First-principles data

| Compound | Space group | Functional | Result |
|---|---|---|---|
| YScGa2 | Amm2, #38 | r²SCAN | bulk modulus 76 GPa |
| Na2PdTe2 | Cmc2_1, #36 | r2SCAN+rVV10 | electron mass (along a) 0.21 m_e; electron mass (along c) 1.1 m_e; electron mass (along b) 3.5 m_e |
| AgPdCl3 | C2/m, #12 | r2SCAN+rVV10 | volume 22.1 Å³ per atom |
| Na2PSeS2 | C2/m, #12 | r2SCAN+SOC | valence spin splitting 0.00 meV; valence spin splitting coefficient α 0.00 eV Å; conduction spin splitting 0.00 meV; conduction spin splitting coefficient α 0.00 eV Å |
| Ti2RhIrAs2 | Pm | HSE | calculated least direct gap 1.73 eV; calculated band gap with spin-orbit coupling 1.65 eV; calculated least direct gap with spin-orbit coupling 1.65 eV |
| Y2Pt4GeSi3 | P-4m2, #115 | r²SCAN | electrons per atom (filled shells, Y 4d) 2.1; band centre from the Fermi level (filled shells, Y 4d) -2.92 eV; electrons per atom (filled shells, Pt 5d) 9.0; band centre from the Fermi level (filled shells, Pt 5d) -4.53 eV; electrons per atom (filled shells, Ge 4s) 1.3; band centre from the Fermi level (filled shells, Ge 4s) -9.94 eV |
| InUCl5 | C2/c | r2SCAN+U | mean Bader charge (In) 0.86 e; mean Bader charge (U) 2.43 e; mean Bader charge (Cl) -0.66 e |
| Mg7FeSi4O16 | P-1 | r2SCAN+U | energy above hull 1 meV/atom; density 3.38 g/cm³ |
| CsLu5Se8 | C2/m, #12 | r2SCAN+rVV10 | hole mass (along b) 0.53 m_e; hole mass (at 6° from the normal to the bc plane) 0.58 m_e; hole mass (at 6° from c) 2.9 m_e |
| Y8NTe3S3 | R-3m | r2SCAN+rVV10 | electrons per atom (filled shells, Y 4d) 2.0; band centre from the Fermi level (filled shells, Y 4d) -2.71 eV; electrons per atom (filled shells, N 2p) 4.1; band centre from the Fermi level (filled shells, N 2p) -4.01 eV; electrons per atom (filled shells, Te 5s) 1.6; band centre from the Fermi level (filled shells, Te 5s) -12.51 eV |
| ZrRu4Si2 | Pnma, #62 | r²SCAN | formation energy -0.70 eV per atom |
| Ba2Be2UO6 | R-3m | r2SCAN+U | calculated least direct gap 1.93 eV; calculated band gap with spin-orbit coupling 1.61 eV |
| Cu11Ga | Cmmm, #65 | r²SCAN | elastic constant (C44) 87.8 GPa; elastic constant (C55) 85.4 GPa; elastic constant (C66) 85.4 GPa |
| TlPuSe2 | P6_3/mmc, #194 | r2SCAN+rVV10 shifted to the HSE06 gap | refractive index at long wavelengths 2.59; electronic permittivity 6.71; refractive index at 589 nm 2.79; birefringence at long wavelengths 0.110; birefringence at 589 nm 0.227; onset of direct absorption at 1 per μm 2.55 eV |
| HfSnGe2O7 | C2 | r²SCAN | gap slope with pressure 9.8 meV/GPa; calculated gap slope with log volume -0.85 eV; calculated least direct gap slope with log volume -0.69 eV; hydrostatic bulk modulus 86.7 GPa |
| Ba2Pt6AsP | R-3m, #166 | r²SCAN | absorption of a small sphere in water (400 to 700 nm) 18 μm²/μm³; absorption of a small sphere in water (700 to 1350 nm) 7.1 μm²/μm³ |